Simulation summary

gaseous CrO2(OH)(OtBu), name: (tert-butoxo)(hydroxo)dioxochromium | ωB97X-D3(BJ) | smallest chromium–oxygen internuclear separation (central atom to ligand) 1.544 Å | longest centre–ligand distance r$_{max}$(Cr–O) 1.757 Å | min ∠O-Cr-O 108 degrees | max. bond angle O-Cr-O 111 degrees